* rhombohedral MnTiO$_3$(10$\bar{1}$4) with a cubic CdSe(110) overlayer: r2SCAN+rVV10 work of separation 0.626 J m-2, shortest interatomic distance across the interface 2.23 Å, interfacial dipole energy 0.160 eV
* LaScO$_3$/Ba$_{0.5}$Sr$_{0.5}$Hf$_{0.25}$Sn$_{0.75}$O$_3$ on a (001) Ba$_{0.5}$Sr$_{0.5}$Hf$_{0.25}$Sn$_{0.75}$O$_3$ substrate: a dielectric-dependent hybrid + spin-orbit coupling valence band offset ΔE$_v$ (positive if lower in Ba$_{0.5}$Sr$_{0.5}$Hf$_{0.25}$Sn$_{0.75}$O$_3$) 0.598 eV, calculated energy gap of LaScO$_3$ 6.11 eV, calculated energy gap of Ba$_{0.5}$Sr$_{0.5}$Hf$_{0.25}$Sn$_{0.75}$O$_3$ 4.96 eV